## Ag (111)/ML BiOCl junction
r²SCAN+rVV10 results
unrelaxed work of separation: 0.383 J/m²
spacing: 2.92 Å
work function of the contact: 4.62 eV
change of vacuum level on adding the sheet: -0.239 eV

## TiSe2/ML MoTe2 junction
r²SCAN+rVV10 results
unrelaxed work of separation: 0.331 J/m²
spacing: 3.40 Å
work function of the contact: 5.52 eV
change of vacuum level on adding the sheet: -0.444 eV